First-principles data

La2Co3Si (R-3m) was studied in r2SCAN, where its ρλ product along the least favorable axis equals 16.4 ×10⁻¹⁶ Ω m² and its spin polarization of the current equals 3 %.
Within r2SCAN, AgTiF5 (C2/c) is found to have an electron m* at 6° relative to the c axis of 2.1 mₑ and an electron mass in a direction 6° away from the perpendicular to the b–c plane of 2.7 mₑ.
Within r²SCAN+rVV10, K2Ca2USe6 (C2/m) is found to have an average Bader volume of K of 22.2 Å^3, an average Bader volume of Ca of 13.9 Å^3, an average Bader volume of U of 18.7 Å^3 and an average Bader volume of Se of 40.2 Å^3.
Within r2SCAN, LaRuH5 (Immm) is found to have a mean atomic volume of 10 Å3/atom.
Within r2SCAN, Ti5RuZn4 (P4/mmm) is found to have a mean atoms-in-molecules (AIM) charge on Ti of 1.18 e, a mean atoms-in-molecules (AIM) charge on Ru of -1.65 e and a mean atoms-in-molecules (AIM) charge on Zn of -1.06 e.
CaPd3Au (Imma) was studied in r2SCAN, where its imaginary part of the dielectric constant due to interband transitions at 3 eV equals 9.8 and its imaginary part of the dielectric constant due to interband transitions at 5 eV equals 5.1.
Within r2SCAN, Rh6PtAl (C2/m) is found to have an average Bader volume of Rh of 15.0 Å^3, an average Bader volume of Pt of 15.8 Å^3 and an average Bader volume of Al of 5.3 Å^3.
Within r2SCAN, La6PdIn3 (P21/m) is found to have a formation energy from the elements of -0.5 eV/atom.
Within r²SCAN shifted to the HSE06 gap, BiCuOS (P4/nmm) is found to have a long-wavelength index of refraction of 3.08, a high-frequency dielectric constant of 9.47, a RI at 589 nm of 3.51, an optical anisotropy Δn in the long-wavelength limit of 0.140, a Δn at 589 nm of 0.038 and a direct absorption edge (α = 1 μm⁻¹) of 1.60 eV.
Within r2SCAN, Ti5Ru6Al (Immm) is found to have an imaginary part of the dielectric constant due to interband transitions at 3 eV of 29 and an imaginary part of the dielectric constant due to interband transitions at 5 eV of 13.
Ga2AsS4 (P4/nnc) was studied in r2SCAN, where its hull distance equals 64 meV atom⁻¹, its cohesive energy per atom equals 3.47 eV/atom and its mass density equals 3.60 g/cm³.
Within r2SCAN, MgNi4Cu (F-43m) is found to have an imaginary part of the dielectric constant due to interband transitions at 3 eV of 12 and an imaginary part of the dielectric constant due to interband transitions at 5 eV of 7.6.